First-principles data

1. bare Pt(111), one impact of a neutral 14.3 eV Xe atom, incident at 45° from the normal, on a line that passes 1.61 Å from Pt at the top and 1.20 Å from Pt at the top, slab at 0 K, depths below the host's highest atom, negative above it: r²SCAN molecular dynamics (remark: one trajectory, not a mean) gain in potential energy (at 90.1 fs) 3.35 eV, gain in potential energy (at 104.3 fs) 4.68 eV, gain in potential energy (at 128.4 fs) 3.22 eV, gain in potential energy (at 186 fs) 3.06 eV, gain in potential energy (at 242.2 fs) 3.64 eV, gain in potential energy (at 279.9 fs) 3.02 eV